{"formula": "SnPt₃Sr₂", "sg": "R3̄m", "xc": "DFT (PBEsol)", "incompressibility [GPa]": 110}
{"formula": "AuCuY₂", "sg": "Fm3̄m", "xc": "PET-OMAD-S (machine-learned potential)", "incompressibility [GPa]": 83}
{"formula": "TiSiC₂", "sg": "R3m", "xc": "SOGGA", "incompressibility [GPa]": 192}
{"formula": "Fe₁₀VMn", "sg": "C2/m", "xc": "DFT (PBEsol)", "remark": "doubtful", "incompressibility [GPa]": 215}
{"formula": "ordered Cd₀.₈₇₅Hg₀.₁₂₅Se", "sg": "P3m1", "xc": "PET-MAD-S 1.6 (machine-learned potential)", "incompressibility [GPa]": 48}
{"formula": "In2Ga3Sb5", "sg": "Imm2", "xc": "PET-OMat-S (machine-learned potential)", "incompressibility [GPa]": 40}
{"formula": "ordered Cd₀.₇₅Hg₀.₂₅Se₀.₂₅Te₀.₇₅", "sg": "R3m", "xc": "DFT-LDA", "incompressibility [GPa]": 47}
{"formula": "Li2LaYSe4", "sg": "P2/m", "xc": "DFT (PBEsol)", "incompressibility [GPa]": 43}
{"formula": "AuMgSb", "sg": "F4̄3m", "xc": "DFT (PBEsol)", "incompressibility [GPa]": 80}
{"formula": "Ba2ScSnO6", "sg": "Fm-3m", "xc": "DFT (PBEsol)", "incompressibility [GPa]": 139}
{"formula": "Zr₂HfY", "sg": "Cmmm", "xc": "DFT (PBEsol)", "incompressibility [GPa]": 81}
{"formula": "TlInS2", "sg": "R3m", "xc": "PET-OMAD-S (machine-learned potential)", "incompressibility [GPa]": 51}